First-principles data

Within LAK ΔSCF on r²SCAN geometries, a Ga atom (neighbours O at 1.89, 1.92, 1.93 and 2.17 Å; H at 1.59 Å; nearest metal Ga at 2.93 Å; 1.59 Å from the defect) at an O vacancy holding one H (charge -1; as H on metal; the missing O was bonded to 3 Ga; nearest metals Ga at 1.4 Å, Ga at 1.5 Å, Ga at 2.6 Å, Ga at 2.8 Å and Ga at 3.4 Å) in Ga$_{2}$O$_{3}$ in the amorphous phase (remark: not checked against measurements; a learned potential made the glass; the structure isn't a minimum in HSE06; metals trap two of the electrons; without the cell's charged background, about 0.2 eV higher per unit of positive charge) is found to have a Ga 2p binding energy relative to the average for gallium in the defect-free film of -0.25 eV.